Computed values

Q: What does HSE give for AlNbO4 in I41md?
A: The computed smallest direct band-gap energy Eg,dir is 3.76 eV, the computed SOC-corrected band gap is 3.76 eV, the mass per unit volume is 4.97 g cm⁻³ and the energy relative to competing phases is 77 meV atom⁻¹.

Q: What does HSE give for WLu2O6 in P2/c?
A: The computed smallest direct band-gap energy Eg,dir is 4.75 eV and the computed SOC-corrected band gap is 4.66 eV.

Task: estimate the HSE06+D3 result for Sb4O2TeSeS2 in Cm.
Answer: computed smallest direct band-gap energy Eg,dir 1.24 eV, computed SOC-corrected band gap 1.08 eV, mass per unit volume 5.82 g cm⁻³ and energy relative to competing phases 39 meV atom⁻¹

Q: What does r²SCAN give for Cu2NiMnO4 in C2/c?
A: The computed smallest direct band-gap energy Eg,dir is 0.94 eV.